Calculated properties

We ran DFT-PBE on YFe2B2 (yttrium iron boride) (I4/mmm, no. 139) and found that its total magnetic moment per atom is 0.26 μB/atom.
We ran PBE+D3 on a (100)-oriented AlAs4Ga4P surface (I-4m2, no. 119) (8.0-Å-thick slab) and found that its IP is 4.96 eV.
When rock-salt PbSe (Fm-3m, no. 225) is calculated with DFT-PBEsol, the longitudinal wave velocity of the polycrystalline aggregate is 3.338 km/s, the speed of sound (shear waves, polycrystal) is 1.878 km/s and the θ_D from the mean sound velocity is 203.7 K. As measured, it has a longitudinal speed of sound of 3200 m/s (300 K, ultrasonic pulse-echo), a transverse speed of sound of 1750 m/s (300 K, ultrasonic pulse-echo) and a Debye temperature of 156 K (0 K).
We ran DFT-r2SCAN on the (100) face of YAgTe2 (yttrium silver telluride) (P-421m, no. 113) (13.8-Å-thick slab) and found that its electron affinity is 4.46 eV.